Computed values

## Tl₂InTaSe₄ (I4̄2m, tetragonal), temperature: 300
Boltzmann equation in r2SCAN+rVV10 results
mean width of the phonons, as a share of their frequency, at 300 K by the Boltzmann equation in r2SCAN: 15.83 %

## rock salt InSe (Fm3̄m, cubic)
linear response in PBEsol results
electron-phonon coupling λ: 1.09

## Mg2InB2 (R-3m), spin-orbit: if heavy
linear response in r2SCAN results
electron-phonon coupling λ: 0.43

## Nb8InSb (P4/mmm), spin-orbit: if heavy
derived from Eliashberg theory (on r2SCAN's linear response, with PBEsol's spin-orbit correction) results
depairing current density without defects: 32 MA/cm²